When RP Sr5Ti4O13 (stress-free, space group Ccce, the ideal Ruddlesden-Popper cell's axes a ≤ b) is calculated with r2SCAN+rVV10 (remark: not checked against measurements), the average cation–anion–cation bond angle between linked octahedra is 177.0 deg. When perovskite-type CaTiO3 in which yttrium replaces 4 of the calcium atoms and aluminum replaces 4 of the titanium atoms in 8 formula units (SG P1, 1 SQS cell, unstressed, pc axes a ≤ b ≤ c) is calculated with DFT (LDA) (remark: not checked against measurements; the perovskite cell's tilts and polarity may come from its cation order), the average cation–anion–cation bond angle between linked octahedra is 152.1 deg and the maximum deviation from 90° of the angles between lattice vectors is 1.7 deg. We ran DFT (LDA) on RP Sr3Zr2O7 (cell and ions fully relaxed at 0 GPa, Cmc2₁, Ruddlesden-Popper prototype axes ordered a ≤ b) (remark: not checked against measurements) and found that its average cation–anion–cation bond angle between linked octahedra is 155.7 deg and its maximum deviation from 90° of the angles between lattice vectors is 0.1 deg. When perovskite CaTiO3 with 2 La for Ca and 2 Al for Ti in 8 formula units (one quasi-random cell, stress-free, space group P1, pseudocubic axes a ≤ b ≤ c) is calculated with DFT (LDA) (remark: not checked against measurements; the perovskite cell's tilts and polarity may come from its cation order), the average cation–anion–cation bond angle between linked octahedra is 157.2 deg and the maximum deviation from 90° of the angles between lattice vectors is 0.3 deg. When LaLuO3 in its perovskite form (equilibrium Pnma lattice, pseudocubic axes a, b, c from shortest to longest) is calculated with DFT-PBEsol (remark: not checked against measurements), the average cation–anion–cation bond angle between linked octahedra is 142.3 deg and the maximum deviation from 90° of the angles between lattice vectors is 1.8 deg. We ran DFT-PBEsol on RP Ca2ZrO4 (stress-free, space group Pbca, the ideal Ruddlesden-Popper cell's axes a ≤ b) (remark: not checked against measurements) and found that its average cation–anion–cation bond angle between linked octahedra is 146.5 deg and its maximum deviation from 90° of the angles between lattice vectors is 1.4 deg. When perovskite CaHfO3 (stress-free, space group Pnma, pseudocubic axes a ≤ b ≤ c) is calculated with DFT (LDA) (remark: not checked against measurements), the average cation–anion–cation bond angle between linked octahedra is 144.9 deg and the maximum deviation from 90° of the angles between lattice vectors is 2.0 deg. When NdScO3 in its perovskite form (equilibrium Pnma lattice, pseudocubic axes a, b, c from shortest to longest) is calculated with r2SCAN+rVV10 (remark: not checked against measurements), the average cation–anion–cation bond angle between linked octahedra is 145.7 deg and the maximum deviation from 90° of the angles between lattice vectors is 2.2 deg. We ran DFT-PBEsol on perovskite NaNbO3 (stress-free, space group R3c, pseudocubic axes a ≤ b ≤ c) (remark: not checked against measurements; functionals give different space groups) and found that its average cation–anion–cation bond angle between linked octahedra is 157.1 deg and its maximum deviation from 90° of the angles between lattice vectors is 0.7 deg. When RP Sr2ZrO4 (sp. gr. P42/ncm, zero external stress, indexed on the ideal Ruddlesden-Popper cell, b ≥ a) is calculated with r2SCAN+rVV10 (remark: not checked against measurements), the average cation–anion–cation bond angle between linked octahedra is 170.0 deg. When Ca-doped SrTiO3 perovskite (4 Ca replacing Sr per 8 f.u.) (one quasi-random cell, (001) film at -3% biaxial strain, space group P42mc, pseudocubic axes a ≤ b) is calculated with r2SCAN+rVV10 (remark: not checked against measurements; the perovskite cell's tilts and polarity may come from its cation order; for one orientation of the dopants), the average cation–anion–cation bond angle between linked octahedra is 159.1 deg. When SmScO3 in its perovskite form (equilibrium Pnma lattice, pseudocubic axes a, b, c from shortest to longest) is calculated with r2SCAN+rVV10 (remark: not checked against measurements), the average cation–anion–cation bond angle between linked octahedra is 143.4 deg and the maximum deviation from 90° of the angles between lattice vectors is 2.6 deg. We ran DFT (LDA) on LaErO3 in its perovskite form (equilibrium Pnma lattice, pseudocubic axes a, b, c from shortest to longest) (remark: not checked against measurements) and found that its average cation–anion–cation bond angle between linked octahedra is 140.3 deg and its maximum deviation from 90° of the angles between lattice vectors is 1.9 deg. When a perovskite CaTiO3 supercell of 8 formula units with 2 Ca replaced by Y and another 1 Ca removed (configuration: lowest-energy found, stress: none, space group: Pm, axes: pseudocubic (a ≤ b ≤ c)) is calculated with DFT-PBEsol (remark: not checked against measurements; the perovskite cell's tilts and polarity may come from its cation order), the average cation–anion–cation bond angle between linked octahedra is 151.9 deg and the maximum deviation from 90° of the angles between lattice vectors is 1.4 deg. We ran DFT-PBEsol on Ca-doped BaTiO3 perovskite (6 Ca replacing Ba per 8 f.u.) (one quasi-random supercell, stress: none, space group: P42mc, pseudocubic axes: a ≤ b ≤ c) (remark: not checked against measurements; the perovskite cell's tilts and polarity may come from its cation order) and found that its average cation–anion–cation bond angle between linked octahedra is 158.6 deg. When perovskite LaScO3 (stress-free, space group Pnma, pseudocubic axes a ≤ b ≤ c) is calculated with DFT-PBEsol (remark: not checked against measurements), the average cation–anion–cation bond angle between linked octahedra is 148.0 deg and the maximum deviation from 90° of the angles between lattice vectors is 1.3 deg. We ran DFT-PBEsol on RP Sr3Hf2O7 (cell and ions fully relaxed at 0 GPa, Cmc2₁, Ruddlesden-Popper prototype axes ordered a ≤ b) (remark: not checked against measurements) and found that its average cation–anion–cation bond angle between linked octahedra is 158.2 deg. We ran DFT-PBEsol on LaInO3 in its perovskite form (equilibrium Pnma lattice, pseudocubic axes a, b, c from shortest to longest) (remark: not checked against measurements) and found that its average cation–anion–cation bond angle between linked octahedra is 142.8 deg and its maximum deviation from 90° of the angles between lattice vectors is 2.4 deg. We ran r2SCAN+rVV10 on RbTaO3 in its perovskite form (stress-free, space group Amm2, pseudocubic axes a ≤ b ≤ c) (remark: not checked against measurements; one mode may be slightly unstable) and found that its average cation–anion–cation bond angle between linked octahedra is 176.0 deg. When perovskite BaZrO3 with 6 Ca for Ba in 8 formula units (one quasi-random cell, stress-free, space group P42mc, pseudocubic axes a ≤ b ≤ c) is calculated with DFT (LDA) (remark: not checked against measurements; the perovskite cell's tilts and polarity may come from its cation order), the average cation–anion–cation bond angle between linked octahedra is 149.0 deg. When Ca-doped SrTiO3 perovskite (5 Ca replacing Sr per 8 f.u.) (one stress-free SQS supercell, Pm symmetry, a_pc ≤ b_pc ≤ c_pc) is calculated with DFT-PBEsol (remark: not checked against measurements; the perovskite cell's tilts and polarity may come from its cation order), the average cation–anion–cation bond angle between linked octahedra is 158.5 deg and the maximum deviation from 90° of the angles between lattice vectors is 0.4 deg. When Ca-doped SrTiO3 perovskite (4 Ca replacing Sr per 8 f.u.) (one quasi-random cell, (110) film clamped to the lattice of SrRuO3, space group Pm, pseudocubic axes a ≤ b) is calculated with DFT (LDA) (remark: not checked against measurements; the perovskite cell's tilts and polarity may come from its cation order; functionals give different space groups; for one orientation of the dopants), the average cation–anion–cation bond angle between linked octahedra is 160.0 deg and the maximum deviation from 90° of the angles between lattice vectors is 1.0 deg. We ran r2SCAN+rVV10 on BaCeO3 in its perovskite form (equilibrium Pnma lattice, pseudocubic axes a, b, c from shortest to longest) (remark: not checked against measurements) and found that its average cation–anion–cation bond angle between linked octahedra is 155.7 deg and its maximum deviation from 90° of the angles between lattice vectors is 0.2 deg. When NaTaO3 in its perovskite form (equilibrium Pnma lattice, pseudocubic axes a, b, c from shortest to longest) is calculated with DFT (LDA) (remark: not checked against measurements), the average cation–anion–cation bond angle between linked octahedra is 154.9 deg and the maximum deviation from 90° of the angles between lattice vectors is 0.9 deg.